DFT results

Task: estimate the HSE06 hybrid DFT result for Ag2CdGeSe3Te in Cm, no. 8 (+1.6% biaxial strain in the (010) plane, other dimensions held).
Answer: theoretical band gap 0.63 eV

Q: What does SevenNet-0 (machine-learned potential) give for the Ni-Cu compound Ni4Cu3 in R3, no. 146 (remark: without LO-TO splitting)?
A: The top optical phonon is 239 cm⁻¹.